compound & space group & case & theory & remark & result \\
\hline
Ba6Na2Si4O15 & P2_1/c, No. 14 & - & r2SCAN & - & magnetization M 0.0 μB/atom \\
Al2Zn2La & I4/mmm, No. 139 & - & r2SCAN & - & mean E_vac for a set of vacancies 1.86 eV \\
TbNiP2 & I-4m2 & - & r2SCAN & - & mean atomic volume 17 Å^3/atom \\
Cu7Pu2 & Cmcm, No. 63 & - & r2SCAN & - & B_0 109 GPa \\
WTa6(21-31) surface & R-3, No. 148 & - & PBEsol & - & E_vac − E_F 4.8 eV \\
HoICl2 & C2/m, No. 12 & - & HSE06 & 4f levels left out & calculated smallest direct band-gap energy E_g,dir 4.75 eV \\
Ti2SiAs3 & P-4m2, No. 115 & - & r2SCAN & - & mean atomic volume 16 Å^3/atom \\
ZnSmPO(0001) surface & R-3m, No. 166 & - & r2SCAN & 4f levels left out & ionisation energy 4.6 eV \\
Mn4NdSi2 & Cmmm, No. 65 & - & r2SCAN & 4f moments left out & magnetization M 0.0 μB/atom \\
In8Co2Tc & Cmmm, No. 65 & - & r2SCAN & - & maximum magnetic moment on an individual atom 1.32 Bohr magnetons; μ_0M_s 0.00 T; magnitude of the spin polarization at the Fermi level 0.00 %; min(E_non-FM) − E_FM -12 meV per magnetic atom \\
Dy3CoO6 & Cmc21 & - & r2SCAN & - & lowest Γ-point optical vibrational wavenumber 75 1/cm \\
Ga2Sr3O6 & R-3c, No. 167 & - & r2SCAN+U & - & shear modulus G 37 GPa; tensile modulus 98 GPa \\
Al2CoMg(010) surface & Cmcm, No. 63 & - & r2SCAN & on (010), N next to Al and Mg, H to Co & r2SCAN dissociative adsorption energy of NH3 (adjacent fragments) -1.52 eV \\
Hf8BC7 & Fm-3m, No. 225 & - & r2SCAN & - & formation enthalpy -1.0 eV/atom \\
CuLaSb2 & P4/nmm, No. 129 & - & r2SCAN & - & formation enthalpy -0.8 eV/atom \\
SnIn2ZnSr & I4mm, No. 107 & - & r2SCAN+rVV10 & - & density 6.38 g/cm^3; energy above the lowest-energy combination of other phases 7 meV per atom; cohesive energy 2.89 eV/atom; DOS at the Fermi level 0.21 per eV per atom \\
HgCsHF6(20-1) surface & Cm, No. 8 & - & r2SCAN & may be polar & surface energy per unit area 0.1 J/m² \\
Rh2CaGe2(105) surface & I4/mmm, No. 139 & - & LDA & - & E_vac − E_F 3.8 eV \\
CuLiP(001) surface & P4/nmm, No. 129 & - & r2SCAN & - & E_vac − E_F 3.9 eV \\
BeGeAsP & Cc, No. 9 & point defect Ga_As & the study of a defect (r2SCAN, against HSE06's band edges) & - & formation energy of the defect with the Fermi level at mid-gap, under growth conditions that favour it 1.87 eV \\
In2AsS & P4/mmm & - & r2SCAN+rVV10 & - & {001} Wulff area fraction 16 % \\
ScGe2 & Cmcm, No. 63 & - & r2SCAN & - & mean E_vac for a set of vacancies 1.43 eV \\
Be8Al8MoSi7N24 & P1 & - & r2SCAN & - & shear modulus G 146 GPa; tensile modulus 359 GPa \\
alpha-Ga5Fe6 & - & - & r2SCAN & - & shear modulus G 67 GPa; tensile modulus 172 GPa \\
Sc2AsS & R-3m, No. 166 & point defect Be_i & r2SCAN & - & single-atom beryllium binding energy in the host -2.14 eV; V(host + one Be atom) − V(host) 6.3 Å3; change in the cell's net magnetic moment due to a single beryllium interstitial 0.00 Bohr magnetons \\
InHg2AgTe4 & I-42m, No. 121 & - & r2SCAN+rVV10 & - & mean atomic volume 34 Å^3/atom \\
In3Pd2Hf3(10-10) surface & P-62m, No. 189 & - & PET-MAD, on structures that it relaxed and DFT didn't & on (10−10), with the saddle 1.18 eV below the gas & CO dissociation barrier starting from the gas-phase molecule, with energies and relaxed structures from a machine-learned interatomic potential 0.00 eV \\
Ga2Ag6Ca(112) surface & P4/mmm, No. 123 & - & r2SCAN & - & surface energy per unit area 0.9 J/m² \\
laitakarite (Bi4Se3) & - & (0001) surface plane & r2SCAN+rVV10 & - & surface energy per unit area 0.2 J/m² \\
NbHfN & P4/nmm, No. 129 & - & r2SCAN & - & density 11.24 g/cm^3; energy above the lowest-energy combination of other phases 45 meV per atom; cohesive energy 7.09 eV/atom; DOS at the Fermi level 0.49 per eV per atom \\
DyCu7Al5 & Imm2 & - & r2SCAN & - & B_0 118 GPa \\
Ga4Y2La(001) surface & Immm, No. 71 & - & r2SCAN & - & surface energy per unit area 0.9 J/m² \\